Simulation summary

Q: What does r2SCAN+D3(BJ)-ATM+SOC give for Al$_{2}$Ga$_{2}$GeAs$_{2}$Se (space group #5) (remark: doubtful: it includes the strain energy of another functional's geometry)?
A: The mixing energy relative to Ga$_{4}$GeAs$_{2}$Se and Al$_{4}$GeAs$_{2}$Se in the I-42m structure is 0.532 meV per atom.